Co2Ag3 in R-3m
functional: PBEsol+DMFT
largest paramagnetic-state d-shell local moment at long times: 1.686 μB
largest instantaneous d-shell magnetic moment: 1.889 μB

VIr2Zn in P4/mmm, +2% biaxial strain in the (001) plane
functional: HSE06
DOS within ~0.2 eV of EF: 0.451 states/eV per atom
average Fermi velocity: 5.860 10⁵ m/s
mean biaxial stress (tension positive): 6.306 GPa

FrRb2Ag3As2 in #166
functional: PET-MAD-S 1.6 (machine-learned potential)
formation enthalpy: -0.4 eV per atom

InAl2As2Sb in #156
functional: QSGW
calculated direct band gap: 1.534 eV

RbSnS2F in P21/m
functional: GGA-PBEsol
conduction-band effective mass: 0.59 m0

Hg2ZnSeTe2 in #44, uniaxial strain ∥ [100]: -1.2%
functional: r²SCAN
atomic volume: 31 A^3/atom

chalcopyrite zinc tin nitride
functional: B1WC
calculated direct band gap: 1.066 eV

BaMgAg in #139
functional: PET-MAD-S 1.6 (machine-learned potential)
bulk modulus B: 27 GPa